Computed values

When ordered In0.75Al0.25As0.75Sb0.25 (Pm) is calculated with r²SCAN, the formation energy per atom is -0.4 eV per atom.
When ordered Hf0.5Ti0.5Ge2 (Amm2) (-2.4% biaxial strain in the (001) plane) is calculated with PET-OMat-S (machine-learned potential), the average volume per atom is 17 A^3/atom.